TiSi (space group Pnma, #62), nitrogen interstitial defect (Nᵢ), ground-state configuration, N adjacent to 4 Ti and 2 Si / r2SCAN / closest N-Ti contact: 1.95 angstrom / closest N-Si contact: 2.09 angstrom / d(N–nearest ideal Ti site): 1.79 angstrom